When the (101) surface of TiCoSi (Pnma) (ending in Si over Ti) is calculated with DFT-r2SCAN, the surface energy is 2.28 J/m².
We ran r2SCAN with HSE06 band edges on C on As's site in GaAl3As4 (P-43m) (in the growth that favours it most) and found that its formation energy with Fermi level in mid gap is 1.23 eV.
We ran DFT-HSE06 on the Al_Zr defect in triclinic Zr₂ON₂ (P1) (site 1a at 0.79 0.32 0.04) and found that its transition level above valence band (0/-1) is 0.55 eV and its transition level below conduction band (0/-1) is 2.10 eV.
When the (101̄2) facet of hexagonal CdTe (P6₄22) (top layer CdTe, then CdTe and CdTe) is calculated with r2SCAN+rVV10, the outer atoms move out from slab middle (Cd) is -1.00 Å and the outer atoms move out from slab middle (Te) is 0.27 Å.